First-principles data

Task: estimate the HSE06 result for iron platinum boride (Fe₂PtB₂) [#127].
Answer: D(E) averaged from about 0.2 eV below to about 0.2 eV above EF 0.252 states/eV per atom, DOS spin polarization near EF -47.19 % and maximum local spin moment 2.971 μB

Q: What does r2SCAN give for hafnium titanium chromium nitride (Hf₂TiCrN₄) [#25] (+1.6% biaxial strain in the (100) plane, other dimensions held)?
A: The D(E) averaged from about 0.2 eV below to about 0.2 eV above EF is 0.369 states/eV per atom, the DOS spin polarization near EF is -3.24 % and the maximum local spin moment is 2.824 μB.

Q: What does PBEsol give for magnesium iridium indium germanide (Mg₂Ir₄InGe₃) [#115] (remark: doubtful)?
A: The D(E) averaged from about 0.2 eV below to about 0.2 eV above EF is 0.311 states/eV per atom.

In the lab, unstrained MnAl (τ, P4/mmm) shows an ordered moment of 1.94 μB (for Mn).
Task: estimate the PBEsol result for MnAl [P4/mmm] (+3% uniaxial strain along [110], other dimensions held).
Answer: D(E) averaged from about 0.2 eV below to about 0.2 eV above EF 0.555 states/eV per atom, ⟨vF⟩ 4.472 10⁵ m/s, DOS spin polarization near EF -41.79 %, maximum local spin moment 2.308 μB, energy relative to the unstrained structure 7.933 meV per atom and σ_uniaxial (tensile > 0) 6.901 GPa

Task: estimate the BEEF-vdW result for Mg3Y2Co2 [Cmmm] (+3.6% shear strain between [100] and [010]).
Answer: D(E) averaged from about 0.2 eV below to about 0.2 eV above EF 0.754 states/eV per atom, energy relative to the unstrained structure 2.855 meV per atom and shear stress 1.165 GPa

Task: estimate the LDA result for AgFeIr₂ intermetallic [#225].
Answer: D(E) averaged from about 0.2 eV below to about 0.2 eV above EF 1.013 states/eV per atom, ⟨vF⟩ 3.023 10⁵ m/s, DOS spin polarization near EF 62.40 % and maximum local spin moment 2.785 μB

Q: What does SOGGA11 give for C₂CuN₂Se₂ [#12] (at 1 GPa) (remark: doubtful)?
A: The D(E) averaged from about 0.2 eV below to about 0.2 eV above EF is 0.403 states/eV per atom and the maximum local spin moment is 0.000 μB.

Q: What does rMS-RPBEl give for cerium zinc nickel nitride (Ce₂ZnNiN) [#123]?
A: The D(E) averaged from about 0.2 eV below to about 0.2 eV above EF is 1.874 states/eV per atom.

Q: What does PBEsol give for Pb2CaNBi [P4/mmm]?
A: The D(E) averaged from about 0.2 eV below to about 0.2 eV above EF is 0.380 states/eV per atom.

Q: What does LDA give for tungsten [#227] (+2.25% biaxial strain in the (001) plane)?
A: The D(E) averaged from about 0.2 eV below to about 0.2 eV above EF is 1.184 states/eV per atom, the energy relative to the unstrained structure is 7.320 meV per atom and the mean in-plane normal stress in the tension-positive convention is 3.750 GPa.

Task: estimate the LDA result for Hf2FeMg [P4/mmm].
Answer: D(E) averaged from about 0.2 eV below to about 0.2 eV above EF 1.081 states/eV per atom

Task: estimate the HSE06 result for tin carbide (Sn₇C) [#6].
Answer: D(E) averaged from about 0.2 eV below to about 0.2 eV above EF 0.127 states/eV per atom

Q: What does HSE06 give for Sc₃ZrNi₂ intermetallic [#123]?
A: The D(E) averaged from about 0.2 eV below to about 0.2 eV above EF is 0.733 states/eV per atom.

Q: What does LDA give for PtIr₄Al₅ intermetallic [#83]?
A: The D(E) averaged from about 0.2 eV below to about 0.2 eV above EF is 0.428 states/eV per atom.

Task: estimate the rev-vdW-DF2 result for Mn4FeIr3 [I4/mmm].
Answer: D(E) averaged from about 0.2 eV below to about 0.2 eV above EF 0.806 states/eV per atom, DOS spin polarization near EF 71.44 % and maximum local spin moment 2.913 μB

Q: What does PBEsol give for Heusler Co₂FeSi (+1.8% shear strain between [001] and [110]) (remark: doubtful: the average over energy may be far from the value at the Fermi level itself, and can even change the other way)?
A: The D(E) averaged from about 0.2 eV below to about 0.2 eV above EF is 1.257 states/eV per atom.

Q: What does r2SCAN give for 1T-niobium ditelluride [#164] (-2.4% uniaxial strain along [11-20], other dimensions held)?
A: The D(E) averaged from about 0.2 eV below to about 0.2 eV above EF is 0.612 states/eV per atom and the ⟨vF⟩ is 4.736 10⁵ m/s.

Task: estimate the HSEsol result for WSiSe [#129].
Answer: D(E) averaged from about 0.2 eV below to about 0.2 eV above EF 0.329 states/eV per atom

Q: What does SCAN+rVV10 give for strontium silver silicide (SrAg₆Si₂) [#123] (on the lattice of CaAg6Si2)?
A: The D(E) averaged from about 0.2 eV below to about 0.2 eV above EF is 0.270 states/eV per atom.

Task: estimate the WC result for CrPd₅Cu₂ intermetallic [#139] (remark: not the ground state).
Answer: D(E) averaged from about 0.2 eV below to about 0.2 eV above EF 1.058 states/eV per atom, DOS spin polarization near EF 41.29 % and maximum local spin moment 2.742 μB

Task: estimate the HSE06 result for antimony phosphide [#12] (at 1 GPa).
Answer: D(E) averaged from about 0.2 eV below to about 0.2 eV above EF 0.166 states/eV per atom and ⟨vF⟩ 14.26 10⁵ m/s

Task: estimate the OFR2 result for ScAuGa intermetallic [#187].
Answer: D(E) averaged from about 0.2 eV below to about 0.2 eV above EF 0.579 states/eV per atom and ⟨vF⟩ 4.786 10⁵ m/s

Q: What does AM05 give for AgInSn intermetallic [#99] (at 4 GPa)?
A: The D(E) averaged from about 0.2 eV below to about 0.2 eV above EF is 0.413 states/eV per atom.

Task: estimate the OFR2 result for titanium molybdenum nickel silicide (TiMoNiSi₃) [#38].
Answer: D(E) averaged from about 0.2 eV below to about 0.2 eV above EF 0.697 states/eV per atom

Q: What does SCAN give for potassium mercury bromide (KHgBr₃) [#221]?
A: The D(E) averaged from about 0.2 eV below to about 0.2 eV above EF is 0.146 states/eV per atom.

Q: What does PBEsol give for vanadium germanide (V₅Ge) [#65] (-0.75% biaxial strain in the (100) plane)?
A: The D(E) averaged from about 0.2 eV below to about 0.2 eV above EF is 0.913 states/eV per atom, the energy relative to the unstrained structure is 1.452 meV per atom and the mean in-plane normal stress in the tension-positive convention is -2.289 GPa.

Task: estimate the LDA result for Ti₅Mo₄Cu intermetallic [#123].
Answer: D(E) averaged from about 0.2 eV below to about 0.2 eV above EF 1.317 states/eV per atom

Task: estimate the LAK result for Nb7Pt [I4/mmm].
Answer: D(E) averaged from about 0.2 eV below to about 0.2 eV above EF 0.685 states/eV per atom

Q: What does LDA give for zirconium vanadium sulfide (ZrV₂S₄) [#8] (on the lattice of ZrV2Se4)?
A: The D(E) averaged from about 0.2 eV below to about 0.2 eV above EF is 0.565 states/eV per atom and the maximum local spin moment is 2.340 μB.

Q: What does optPBE-vdW give for NbAg2 [P6/mmm] (+2.25% shear strain between [0001] and [1-100])?
A: The D(E) averaged from about 0.2 eV below to about 0.2 eV above EF is 0.352 states/eV per atom, the ⟨vF⟩ is 4.451 10⁵ m/s, the energy relative to the unstrained structure is 0.923 meV per atom and the shear stress is 0.748 GPa.

Q: What does HSE06 give for Ta₂W₇ intermetallic [#164]?
A: The D(E) averaged from about 0.2 eV below to about 0.2 eV above EF is 0.265 states/eV per atom.

Q: What does SG4 give for LuPt₂Al₂ intermetallic [#129] (+1% uniaxial strain along [110])?
A: The D(E) averaged from about 0.2 eV below to about 0.2 eV above EF is 0.454 states/eV per atom, the energy relative to the unstrained structure is 0.814 meV per atom and the σ_uniaxial (tensile > 0) is 1.530 GPa.